First-principles data

* tetragonal CsAuCl3 perovskite (I4/mmm), on the r2SCAN+rVV10 structure: HSE computed bandgap 0.98 eV